Simulation summary

When an O atom (bonded to 1 In, 1 Ga and 1 Zn; 3.58 Å from the defect) at interstitial H (charge -1; as a hydroxyl; nearest metals Ga at 2.4 Å, Zn at 2.5 Å, Zn at 2.5 Å, In at 2.6 Å and In at 3.1 Å) in amorphous InGaZnO4 of low density (5.24 g/cm³) is calculated with LAK on r2SCAN geometries (remark: such values missed their lab check; a learned potential made the glass; metals trap two of the electrons, and in HSE06 such forms are almost never as stable as charge +1; includes a lasting rearrangement of the glass), the NQCC C_Q for ¹⁷O is 3.50 MHz.